DFT results

AuCu₄Sn₃ (space group Pmm2, orthorhombic), Pt_{Au} center, 1 of 4 replaced by r²SCAN → lattice constant a 4.248 Å, b lattice parameter 4.976 Å, length of lattice vector c 6.798 Å, average of the 6 shortest interatomic distances from the doping site 2.636 Å, per-atom volume change ΔV/V_0 -0.403 %
WO₃ (space group P4/nmm, tetragonal), Hf_{W} center, 25% Hf-doped by r²SCAN (remark: doubtful) → total spin magnetic moment of the cell 2 μ_B, highest spin moment of any atom 0.714 μ_B
CuAu-ordered Ga2AsSb (space group P-4m2) by LDA → volume per atom 25.0 Å3/atom
HfZr₃Si₈ (space group Cm, monoclinic) by WC (remark: doubtful: it includes the strain energy of another functional's geometry) → HfSi₂–ZrSi₂ mixing energy (Cmcm endmembers as reference) -0.658 meV atom⁻¹
Ca₂Al₃Si₄ (space group P2₁, monoclinic), La_{Ca} center (site 1 of 2), 1 of 8 replaced by HSE → substitution energy E_sub -0.82 eV
cubic antiperovskite PdCu₃N, Pb_{Pd} center, 1 of 8 replaced by r²SCAN+SOC → substitution energy E_sub 2.27 eV
YAgSeTe (space group Cmm2), neutral Ag vacancy, 32-atom cell, from the pure elements by HSE (remark: doubtful: it includes the strain energy of another functional's geometry) → defect formation energy 1.12 eV
L12 TiPd₃ by PBEsol+DMFT → largest persistent d-electron local moment in the paramagnet 0.192 μ_B, maximum short-time (τ = 0) d-shell moment 1.601 μ_B, mass enhancement m*/m 1.224
La₃Ir₇Rh₂ (space group R-3m, rhombohedral) by HSE → calculated band-gap energy 0.00 eV
Y₇Ir₂Te₂ (space group Imm2, orthorhombic) by r²SCAN → mass per unit volume 7.045 g cm⁻³, average nearest-neighbor distance 2.947 Å, lattice constant a 3.967 Å, b lattice parameter 15.74 Å, length of lattice vector c 9.527 Å, average distance between Ir and its 7 nearest neighbours 2.905 Å
Ta₄Nb₄CN₃ (space group P3m1, trigonal) by HSE → DOS within ~0.4 eV of E_F 0.340 states/eV per atom
Co₄NiIn₅ (space group P4/mmm, tetragonal), (1 1 0) face, film thickness 6.5 Å by GGA-PBEsol → E_surf 1.30 J/m²
YIr₆Ge₃Si (space group P-6m2, hexagonal), Irᵢ⁰ center, relative to the pure elements, supercell of 33 atoms by optB88-vdW (remark: doubtful: it includes the strain energy of another functional's geometry) → defect formation energy 4.70 eV
RhGa₄ (space group P-42₁c, tetragonal), (1 0 1) face, film thickness 7.9 Å by HSE (remark: doubtful) → DOS within ~0.2 eV of E_F 0.188 states/eV per atom
CsSe₃ (space group P-1, triclinic) by HSEsol → calculated band-gap energy 1.93 eV
V₃PdCu (space group I4mm, tetragonal), (1 1 0) face, film thickness 6.4 Å by HSE (remark: doubtful: it includes the strain energy of another functional's geometry) → E_surf 2.26 J/m²
CuAlTe2 (space group I-42d), Ni substituting for Cu, 1 in 8 by vdW-DF2 (remark: doubtful: it includes the strain energy of another functional's geometry) → substitution energy E_sub 0.65 eV
Co₃Pt₅ (space group P4/mmm, tetragonal), (1 1 0) face, film thickness 5.7 Å by HSEsol (remark: doubtful: the cells may be in different spin or electronic states, so their differences needn't come from the stated change) → DOS within ~0.2 eV of E_F 0.399 states/eV per atom, electron spin polarization in an energy window around E_F -21.96 %, highest spin moment of any atom 2.539 μ_B
Nb4AlC2As (space group P-6m2), neutral Al-on-As antisite, 32-atom cell by optB86b-vdW → DOS within ~0.4 eV of E_F 0.375 states/eV per atom
alpha-TeVO₄, (0 0 1) face, film thickness 12.1 Å by HSE12 → IP 7.11 eV
BaIrPdO6 (space group P312), (11-20) surface, 5.2 Å film by GGA-PBEsol → average nearest-neighbor distance 1.893 Å, slab thickness between the outermost nuclei 6.078 Å, separation of the closest pair of atoms 1.714 Å
Mg2LaZn4 (space group I4/mmm), (100) surface, 10.4 Å film by HISS+SOC (remark: doubtful: it includes the strain energy of another functional's geometry) → E_surf 1.06 J/m²
BaAu2P4 (space group Fddd), (100) surface, 4.9 Å film by rev-vdW-DF2 → E_vac − E_CBM 3.68 eV
Ca₆RuO₈ (space group Fm-3m, cubic), vanadium-for-ruthenium substitution, 1 of 4 replaced by PBEsol+DMFT → largest persistent d-electron local moment in the paramagnet 1.794 μ_B, maximum short-time (τ = 0) d-shell moment 2.115 μ_B